Computed values

| Compound | Case | Theory | Remark | Work function after adsorption [eV] |
|---|---|---|---|---|
| pristine copper (100) substrate | intact adsorbed aniline, coverage 0.99 per nm² | r²SCAN on r²SCAN+rVV10 geometries | - | 3.21 |
| bare Ta(110) | adsorbed product of the step BCl3 → BCl2* + Cl*, coverage 0.81 per nm² | r²SCAN on r²SCAN+rVV10 geometries | the product may have lower forms | 4.75 |
| pristine (010) facet of Pnma NiSi (smallest lattice constant b) | reacted HfI4 (split into HfI2 (on Ni and Si), I (on Ni) and I (on Si)), coverage 0.89 per nm² | r²SCAN on r²SCAN+rVV10 geometries | the thin slab distorts; the surface is metastable, as it has a lower form; other products may be lower | 4.88 |
| bare TiN(100) | adsorbed product of the step SiH(NMe2)3 → SiH(NMe2)2* + NMe2*, coverage 0.86 per nm² | r²SCAN on r²SCAN+rVV10 geometries | the program warned about the relaxation's electronic state; the product may have lower forms | 2.94 |
| bare CoSi2(111), ending in a Si-Co-Si trilayer | reacted GaCl3 (split into Cl2Ga (on Co and Si) and Cl (on Co and Si)), coverage 0.91 per nm² | r²SCAN on r²SCAN+rVV10 geometries | other products may be lower | 5.35 |
| bare Co(0001) | intact adsorbed H2S, coverage 1.19 per nm² | r²SCAN on r²SCAN+rVV10 geometries | at best metastable, as a reacted form is lower | 3.93 |
| pristine (001) facet of C54-type TiSi₂ | reacted ZrCp(NMe2)3 (split into C9H17N2Zr (on Si and Ti) and C2H6N (on Ti)), coverage 0.64 per nm² | r²SCAN on r²SCAN+rVV10 geometries | the thin slab distorts; the surface is metastable, as it has a lower form; other products may be lower | 3.32 |
| bare Ir(111) | adsorbed product of the step NH2* → NH* + H* (earlier: NH2 is adsorbed alone), coverage 0.98 per nm² | r²SCAN on r²SCAN+rVV10 geometries | the product may have lower forms | 5.08 |